{"compound": "NaLiCuH3", "space_group": "P2_1/m, monoclinic", "method": "r²SCAN", "m_h* (∥ b) [mₑ]": 0.42, "m*_h (10° off [101]) [mₑ]": 3.7, "m*_h (17° off [10−1]) [mₑ]": 9.1}
{"compound": "CsMo3Br3Cl4", "space_group": "P-31c, trigonal", "method": "r2SCAN+U+rVV10", "m* of holes parallel to the (001) plane [mₑ]": 23, "m_h* (∥ c) [mₑ]": 5.6}
{"compound": "NaCaAsO4", "space_group": "Pnma, orthorhombic", "method": "r²SCAN", "m_h* (∥ b) [mₑ]": 2.9, "effective hole mass parallel to a [mₑ]": 16, "m_h* (∥ c) [mₑ]": 33}
{"compound": "Ac3Al5SnO14", "space_group": "P321, trigonal", "method": "r²SCAN", "m* of holes parallel to the (001) plane [mₑ]": 6.1, "m_h* (∥ c) [mₑ]": 3.6}
{"compound": "NaMn5Br12", "space_group": "C2/m, monoclinic", "method": "r2SCAN+U+rVV10", "effective mass of holes in the [101] direction [mₑ]": 16, "m_h* (∥ b) [mₑ]": 36, "hole effective mass m_h* at 24° from the (100) normal [mₑ]": 40}
{"compound": "Ba2TcO4", "space_group": "I4/mmm", "method": "r²SCAN", "m* of holes parallel to the (001) plane [mₑ]": 1.3}
{"compound": "CsZn4(BO3)(PO4)2", "space_group": "P2_1/m, monoclinic", "method": "r²SCAN", "hole effective mass at 2° from the a axis [mₑ]": 4.3, "m_h* (∥ b) [mₑ]": 11, "hole effective mass m_h* at 2° from the (001) normal [mₑ]": 20}
{"compound": "BaAl2Si2O8", "space_group": "C2/c", "method": "r²SCAN", "hole effective mass at 10° from the a axis [mₑ]": 16, "hole effective mass m_h* at 10° from the (001) normal [mₑ]": 48}
{"compound": "ZnMn4F10", "space_group": "R-3m, rhombohedral", "method": "r2SCAN+U", "m* of holes parallel to the (001) plane [mₑ]": 6.4}
{"compound": "MgNiPt2O6", "space_group": "Cmmm", "method": "r2SCAN+U", "m_h* (∥ c) [mₑ]": 0.92, "m_h* (∥ b) [mₑ]": 14, "effective hole mass parallel to a [mₑ]": 34}
{"compound": "Rb2Ba2UO6", "space_group": "C2/m, monoclinic", "method": "r²SCAN", "hole effective mass at 13° from the a axis [mₑ]": 2.2, "m_h* (∥ b) [mₑ]": 4.4, "hole effective mass m_h* at 13° from the (001) normal [mₑ]": 5.0}
{"compound": "K4I2O9", "space_group": "P6_3/mmc, hexagonal", "method": "r²SCAN", "m* of holes parallel to the (001) plane [mₑ]": 4.8}